Relaxed structures from a DFT study of interstitial H at the perfect screw dislocation in InP (F-43m)

They can include metastable forms and reference structures, such as a clean host or a free molecule. Learned potentials proposed many of the starting structures, and made any amorphous part.

The defect in the dipole's cell (HIn288P288, net moment 1 μB), relaxed in r2SCAN:
577
Lattice="22.1075 -20.4519 2.0873 21.4886 20.4519 -2.0897 0 0 16.707" pbc="T T T"
In 31.32 10.643 -1.017
P 14.399 9.721 -0.81
P 28.896 9.845 -0.792
In 14.393 7.165 -0.711
P 26.494 6.424 -0.598
P 21.65 9.804 -0.57
In 16.805 10.591 -0.642
In 24.058 10.678 -0.61
P 16.805 13.148 -0.613
In 26.46 14.114 -0.636
P 19.252 6.373 -0.545
In 21.658 7.247 -0.521
P 24.052 13.236 -0.539
In 19.209 14.024 -0.512
In 19.281 3.821 -0.385
P 19.189 16.578 -0.352
In 21.586 17.465 -0.325
In 35.276 0.384 -0.01
In 42.366 0.419 0.021
P 21.495 20.011 -0.028
In 6.024 0.5 0.108
P 26.75 -3.801 0.405
In 14.697 -3.077 0.411
P 5.918 3.038 0.416
In 29.162 -2.922 0.502
In 31.187 0.605 0.457
In 37.438 3.775 0.47
P 12.346 -4.049 0.739
P 35.041 2.878 0.684
In 8.327 3.848 0.678
In 12.284 -6.566 0.821
P 8.33 6.415 0.781
P 31.634 -7.215 0.852
In 32.555 7.231 0.927
P 10.752 9.773 1.012
P 32.552 9.794 1.035
In 10.748 7.208 1.128
P 9.837 -7.25 1.188
In 34.043 -6.4 1.243
In 13.18 10.568 1.248
P 34.008 -3.824 1.334
P 30.113 6.512 1.265
In 27.69 10.709 1.324
P 13.231 2.886 1.375
In 30.132 3.982 1.357
P 15.619 6.33 1.41
P 27.695 13.271 1.416
P 11.15 -0.616 1.52
In 18.026 7.199 1.526
In 25.281 7.283 1.491
P 18.022 9.756 1.46
P 25.279 9.841 1.466
In 20.429 10.631 1.519
In 15.593 13.985 1.472
P 4.945 -3.78 1.644
In 36.438 -3.058 1.645
In 7.343 -2.875 1.565
P 27.749 3.016 1.644
In 15.629 3.773 1.577
P 22.874 6.406 1.573
P 20.422 13.187 1.572
In 22.826 14.064 1.568
P 20.493 2.965 1.735
In 22.892 3.85 1.728
P 22.797 16.617 1.743
In 13.458 0.379 2.001
In 27.687 0.449 1.983
P 18.196 -0.469 2.107
P 36.36 -0.515 2.091
P 25.317 -0.419 2.066
In 20.586 0.42 2.052
In 38.762 0.388 2.128
In 2.384 0.459 2.081
P 7.241 -0.354 2.171
P 20.808 -17.485 2.407
In 23.208 -16.598 2.414
P 23.096 -3.838 2.386
In 18.28 -3.018 2.381
In 25.497 -2.955 2.44
P 15.882 -3.895 2.525
P 38.671 2.929 2.519
In 4.719 3.878 2.522
P 23.183 -14.043 2.565
In 18.339 -13.252 2.61
In 25.591 -13.174 2.643
In 20.738 -9.822 2.614
P 20.727 -7.265 2.557
In 23.133 -6.391 2.564
P 15.929 -14.118 2.722
P 18.33 -10.694 2.671
P 25.591 -10.613 2.67
P 28.005 -7.176 2.717
In 15.893 -6.45 2.666
P 30.456 -3.744 2.701
In 11.037 -3.02 2.698
In 27.999 -9.736 2.81
P 9.554 3.122 2.837
In 13.486 -9.857 2.89
P 13.489 -7.302 2.925
In 30.427 -6.323 2.896
In 33.793 3.803 2.871
P 33.786 6.367 2.969
In 9.487 0.587 3.089
In 31.33 10.676 3.16
P 35.3 -7.333 3.301
In 8.626 -6.329 3.32
In 31.213 0.667 3.294
P 11.986 6.339 3.266
In 11.989 3.769 3.39
In 28.892 7.321 3.387
P 14.395 9.735 3.374
P 28.902 9.875 3.395
P 8.663 -3.755 3.518
In 32.837 -3.011 3.495
P 31.349 3.202 3.454
In 14.4 7.178 3.471
In 16.806 10.592 3.538
In 26.458 14.104 3.534
P 19.242 6.356 3.633
P 26.492 6.444 3.576
P 21.646 9.795 3.607
In 24.054 10.67 3.567
P 16.806 13.149 3.569
P 24.05 13.227 3.637
P 37.697 -3.913 3.702
P 16.851 2.917 3.716
In 26.512 3.887 3.704
In 21.648 7.237 3.653
In 19.21 14.025 3.669
In 40.092 -3.026 3.841
In 3.707 -2.946 3.778
P 24.112 3.009 3.831
In 19.259 3.799 3.795
P 19.187 16.579 3.833
In 21.583 17.469 3.859
P 40.038 -0.478 4.145
P 28.98 -0.35 4.096
In 16.89 0.38 4.132
In 24.16 0.463 4.135
P 14.453 -0.489 4.247
P 3.539 -0.412 4.159
P 21.79 -0.445 4.156
In 42.419 0.421 4.178
In 5.911 0.457 4.245
P 21.492 20.015 4.17
In 35.266 0.392 4.263
P 24.426 -17.448 4.483
In 19.587 -16.643 4.525
P 19.493 -3.875 4.479
In 21.889 -2.99 4.455
In 19.519 -6.428 4.643
P 26.735 -3.784 4.577
In 14.633 -3.034 4.587
P 5.944 3.019 4.595
P 19.559 -14.086 4.683
P 26.803 -14.019 4.738
In 21.966 -13.209 4.661
P 21.957 -10.651 4.705
In 24.367 -9.778 4.744
P 17.116 -7.3 4.739
P 24.359 -7.219 4.672
In 29.132 -2.875 4.659
P 32.944 -0.6 4.712
In 37.446 3.783 4.658
In 14.718 -13.271 4.846
In 17.122 -9.855 4.774
In 26.768 -6.343 4.771
In 29.211 -13.17 4.923
P 14.716 -10.719 4.935
P 29.21 -10.614 4.914
P 12.193 -3.776 4.889
P 35.044 2.901 4.867
In 8.327 3.962 4.899
P 31.639 -7.252 5.025
In 12.231 -6.369 4.991
P 8.316 6.494 4.971
In 31.633 -9.812 5.145
In 32.542 7.233 5.102
P 10.755 9.78 5.189
P 32.547 9.795 5.208
In 10.756 7.22 5.301
P 9.832 -7.21 5.369
In 34.087 -6.566 5.385
P 34.154 -4.043 5.443
In 13.182 10.566 5.449
P 30.108 6.488 5.457
In 27.675 10.717 5.504
P 13.213 2.824 5.589
In 30.089 3.94 5.56
P 15.611 6.308 5.591
P 18.021 9.75 5.638
P 25.271 9.837 5.645
P 27.675 13.269 5.599
In 7.366 -2.92 5.717
In 18.02 7.189 5.704
In 25.272 7.279 5.67
In 20.429 10.628 5.697
In 15.594 13.979 5.657
In 22.833 14.068 5.745
P 4.952 -3.795 5.815
In 36.506 -3.083 5.807
P 27.702 3.056 5.819
In 15.615 3.744 5.769
P 22.867 6.408 5.75
P 20.427 13.186 5.75
P 20.492 2.965 5.908
In 22.89 3.855 5.901
P 22.81 16.623 5.918
In 9.461 0.552 6.04
In 27.747 0.514 6.121
P 18.185 -0.482 6.204
P 36.57 -0.544 6.205
P 25.368 -0.398 6.244
In 20.563 0.418 6.194
P 7.121 -0.413 6.3
In 38.904 0.397 6.281
In 2.39 0.458 6.299
In 13.353 0.343 6.435
In 18.265 -3.025 6.541
P 20.814 -17.487 6.584
In 23.211 -16.603 6.588
P 23.104 -3.83 6.573
In 25.503 -2.938 6.624
P 23.186 -14.048 6.741
P 20.73 -7.26 6.742
In 23.137 -6.386 6.745
P 15.87 -3.909 6.658
P 38.691 2.924 6.691
In 4.718 3.876 6.674
In 18.341 -13.246 6.791
In 25.592 -13.176 6.822
P 25.583 -10.62 6.845
In 20.741 -9.818 6.795
In 15.89 -6.462 6.826
P 30.405 -3.809 6.829
P 15.932 -14.111 6.911
P 18.333 -10.688 6.856
P 27.987 -7.209 6.885
In 13.481 -9.858 7.027
In 27.996 -9.768 6.982
P 13.476 -7.302 7.021
P 32.95 -0.62 6.972
P 9.543 2.986 6.968
In 33.753 3.79 7.038
In 30.405 -6.371 7.058
In 11.042 -3.127 7.131
P 33.766 6.356 7.143
In 31.319 10.654 7.341
In 32.836 -3.153 7.401
P 11.971 6.337 7.441
P 35.299 -7.338 7.518
In 8.605 -6.347 7.513
In 11.941 3.772 7.543
P 11.149 -0.612 7.612
P 31.326 3.069 7.598
In 14.394 7.162 7.649
In 28.874 7.336 7.551
P 14.399 9.717 7.557
P 28.888 9.879 7.57
P 8.613 -3.79 7.732
In 16.806 10.588 7.717
In 24.059 10.679 7.747
In 26.461 14.113 7.723
P 19.253 6.373 7.813
P 26.482 6.443 7.758
In 21.658 7.248 7.836
P 21.651 9.804 7.788
P 16.806 13.144 7.752
P 24.053 13.237 7.819
In 19.21 14.021 7.846
P 37.696 -3.921 7.903
P 16.886 2.93 7.901
In 26.492 3.888 7.911
In 40.087 -3.03 8.027
In 3.722 -2.935 7.95
P 24.094 3.007 8.01
In 19.281 3.821 7.973
P 19.189 16.574 8.013
In 21.586 17.462 8.034
In 35.162 0.334 8.171
P 3.628 -0.397 8.347
P 21.746 -0.439 8.325
P 28.858 -0.441 8.264
In 17.098 0.403 8.309
In 24.13 0.459 8.288
In 31.157 0.618 8.332
P 21.498 20.008 8.341
P 14.767 -0.534 8.4
P 40.029 -0.487 8.362
In 42.401 0.419 8.377
In 6.027 0.499 8.464
In 21.872 -2.985 8.63
P 24.423 -17.446 8.664
In 19.598 -16.636 8.704
P 19.472 -3.868 8.653
In 21.969 -13.21 8.836
In 19.505 -6.424 8.82
P 26.733 -3.808 8.751
In 14.698 -3.075 8.767
In 29.148 -2.957 8.844
P 5.92 3.038 8.772
In 37.41 3.741 8.816
P 19.564 -14.084 8.86
P 26.806 -14.019 8.916
P 21.958 -10.655 8.882
In 24.367 -9.785 8.923
P 17.097 -7.292 8.919
P 24.355 -7.229 8.85
In 26.764 -6.363 8.945
In 14.698 -13.258 9.024
In 17.106 -9.851 8.953
P 35.002 2.822 8.997
In 8.329 3.849 9.033
In 29.208 -13.152 9.133
P 14.689 -10.694 9.111
P 29.211 -10.599 9.104
P 12.347 -4.044 9.094
P 8.331 6.415 9.136
P 31.634 -7.241 9.197
In 12.286 -6.561 9.177
In 31.64 -9.804 9.325
In 32.552 7.235 9.284
P 10.751 9.775 9.368
P 32.55 9.796 9.39
P 9.838 -7.24 9.543
In 34.051 -6.445 9.545
In 10.749 7.211 9.483
P 34.06 -3.878 9.561
P 30.105 6.524 9.612
In 13.174 10.589 9.605
P 13.231 2.889 9.732
In 30.099 3.998 9.689
In 27.689 10.713 9.696
P 15.618 6.335 9.773
P 18.021 9.758 9.821
P 25.278 9.845 9.826
P 27.695 13.274 9.778
In 15.578 14.004 9.822
In 7.343 -2.875 9.921
P 11.149 -0.613 9.874
In 15.628 3.777 9.936
P 22.873 6.407 9.932
In 18.026 7.201 9.884
In 25.278 7.288 9.855
In 20.428 10.632 9.877
P 20.419 13.188 9.933
In 22.824 14.064 9.926
P 4.945 -3.781 10.003
In 36.461 -3.037 9.967
P 27.729 3.021 9.981
P 20.493 2.964 10.094
In 22.891 3.852 10.091
P 22.793 16.616 10.104
P 36.33 -0.496 10.31
In 27.663 0.458 10.323
P 25.303 -0.425 10.409
In 13.458 0.381 10.356
In 20.584 0.42 10.419
In 38.741 0.381 10.427
In 2.385 0.457 10.443
P 18.195 -0.47 10.466
P 7.241 -0.354 10.53
P 23.097 -3.841 10.741
In 18.28 -3.019 10.739
P 20.813 -17.487 10.767
In 23.212 -16.598 10.771
In 25.5 -2.959 10.798
P 23.181 -14.045 10.921
P 20.724 -7.27 10.912
In 23.13 -6.394 10.919
P 15.882 -3.896 10.88
P 38.651 2.917 10.867
In 4.72 3.878 10.878
In 18.326 -13.265 10.964
In 25.588 -13.179 10.999
P 18.324 -10.704 11.024
P 25.584 -10.62 11.024
In 20.733 -9.828 10.969
In 15.893 -6.451 11.021
P 30.433 -3.806 11.012
P 15.915 -14.143 11.071
P 27.99 -7.196 11.067
In 11.037 -3.018 11.053
In 13.486 -9.857 11.245
In 27.992 -9.752 11.164
In 30.413 -6.366 11.241
P 9.554 3.125 11.193
In 33.783 3.767 11.194
P 13.489 -7.303 11.279
In 31.181 0.641 11.322
P 33.778 6.337 11.314
In 9.487 0.59 11.444
In 31.33 10.668 11.519
In 32.846 -3.08 11.638
P 11.985 6.346 11.623
P 35.282 -7.307 11.655
In 8.627 -6.328 11.678
P 31.337 3.137 11.727
In 11.989 3.775 11.745
P 14.385 9.758 11.735
In 14.395 7.196 11.828
In 28.905 7.295 11.759
P 28.907 9.854 11.757
P 8.665 -3.754 11.874
P 26.496 6.438 11.934
In 16.799 10.607 11.892
In 24.053 10.67 11.926
P 16.789 13.166 11.923
In 26.457 14.104 11.894
P 19.243 6.355 11.989
In 21.648 7.237 12.012
P 21.646 9.794 11.964
P 24.05 13.227 11.993
In 19.197 14.034 12.023
P 37.669 -3.891 12.058
In 3.703 -2.947 12.136
P 16.853 2.916 12.072
In 26.519 3.882 12.063
In 40.071 -3.019 12.193
P 24.12 3.002 12.188
In 19.26 3.799 12.153
P 19.165 16.59 12.19
In 21.567 17.472 12.214
P 32.943 -0.691 12.377
P 29.018 -0.357 12.371
P 39.99 -0.471 12.483
P 3.538 -0.414 12.521
P 21.806 -0.445 12.515
In 16.89 0.379 12.49
In 35.217 0.361 12.513
In 42.382 0.417 12.529
In 24.184 0.456 12.502
P 21.466 20.018 12.523
P 14.453 -0.49 12.602
In 5.909 0.458 12.603
P 24.428 -17.449 12.84
P 19.497 -3.877 12.834
In 21.895 -2.991 12.812
In 19.569 -16.65 12.875
P 26.759 -3.78 12.926
In 14.632 -3.035 12.942
P 19.551 -14.092 13.037
In 21.959 -13.212 13.015
P 24.361 -7.219 13.026
In 19.518 -6.431 12.998
In 29.171 -2.879 12.984
P 5.945 3.02 12.95
In 37.41 3.762 13.01
P 26.805 -14.019 13.092
P 21.955 -10.653 13.059
In 17.118 -9.862 13.128
In 24.365 -9.779 13.099
P 17.115 -7.306 13.093
In 26.772 -6.341 13.123
In 14.708 -13.288 13.197
P 12.193 -3.779 13.243
P 35.01 2.865 13.205
In 29.213 -13.167 13.278
P 14.712 -10.733 13.287
P 29.212 -10.611 13.269
In 12.23 -6.373 13.346
In 8.328 3.966 13.254
P 8.318 6.499 13.326
P 31.639 -7.241 13.38
In 31.634 -9.8 13.501
In 32.547 7.203 13.457
P 10.753 9.795 13.547
P 32.546 9.77 13.561
P 9.833 -7.216 13.725
In 34.078 -6.5 13.741
In 10.756 7.232 13.657
P 34.097 -3.969 13.759
P 30.132 6.396 13.804
In 13.171 10.608 13.806
P 13.213 2.825 13.942
In 30.132 3.821 13.932
P 15.61 6.311 13.94
In 27.679 10.706 13.86
In 25.277 7.271 14.029
P 18.019 9.754 13.987
P 25.274 9.83 14
In 20.426 10.631 14.049
P 27.677 13.26 13.953
In 15.577 14.001 14.012
In 7.366 -2.92 14.072
In 15.613 3.746 14.12
P 22.871 6.404 14.105
In 18.018 7.194 14.056
P 20.423 13.19 14.099
In 22.83 14.07 14.096
P 4.953 -3.796 14.171
In 36.461 -3.048 14.161
P 27.717 3.032 14.169
P 20.499 2.963 14.262
In 22.9 3.85 14.257
P 22.807 16.626 14.266
In 9.461 0.552 14.395
In 27.841 0.494 14.468
P 18.192 -0.484 14.558
P 36.468 -0.503 14.555
P 25.433 -0.397 14.594
In 20.573 0.415 14.55
In 38.833 0.386 14.621
P 7.123 -0.414 14.655
H 32.932 -0.227 14.662
In 2.37 0.458 14.652
In 13.351 0.343 14.788
P 20.802 -17.489 14.934
In 23.202 -16.606 14.939
P 23.121 -3.827 14.926
In 18.266 -3.028 14.895
P 15.87 -3.913 15.011
In 25.525 -2.937 14.976
P 38.676 2.922 15.042
In 4.714 3.878 15.027
P 23.183 -14.049 15.093
In 18.33 -13.255 15.144
In 20.738 -9.82 15.15
P 20.733 -7.261 15.096
In 23.141 -6.384 15.099
In 25.59 -13.175 15.175
P 18.329 -10.695 15.209
P 25.585 -10.618 15.198
P 27.992 -7.201 15.24
In 15.888 -6.467 15.179
P 30.414 -3.784 15.193
P 15.921 -14.127 15.263
In 27.998 -9.76 15.334
P 9.543 2.987 15.321
In 13.478 -9.87 15.38
P 13.475 -7.312 15.374
In 30.407 -6.348 15.41
In 33.743 3.748 15.414
In 11.041 -3.129 15.484
P 33.767 6.326 15.501
In 32.845 -3.151 15.799
P 11.971 6.339 15.792
P 35.271 -7.285 15.889
In 8.605 -6.352 15.867
In 11.941 3.774 15.895
In 28.896 7.292 15.889
P 11.149 -0.614 15.965
P 33.045 -0.629 16.031
P 31.346 2.959 16.009
P 8.613 -3.793 16.085
P 16.886 2.928 16.249
P 37.66 -3.896 16.258
In 3.719 -2.933 16.301
In 26.516 3.867 16.272
In 40.06 -3.018 16.386
P 24.11 3.001 16.364
P 28.92 -0.416 16.647
In 24.166 0.451 16.632
P 39.979 -0.474 16.716
P 3.624 -0.395 16.694
P 21.771 -0.437 16.675
In 17.097 0.401 16.657
P 14.767 -0.537 16.751
P 24.418 -17.445 17.015
P 19.477 -3.867 17.005
In 21.879 -2.984 16.978
In 19.584 -16.639 17.052
P 19.562 -14.085 17.211
In 21.967 -13.211 17.188
P 21.961 -10.654 17.235
P 24.362 -7.226 17.204
In 19.506 -6.423 17.172
P 26.806 -14.016 17.269
In 17.103 -9.854 17.305
In 24.369 -9.782 17.276
P 17.098 -7.294 17.272
In 26.771 -6.355 17.3
In 14.692 -13.268 17.377
In 29.208 -13.145 17.487
P 14.687 -10.701 17.464
P 29.214 -10.59 17.458
In 31.64 -9.783 17.683
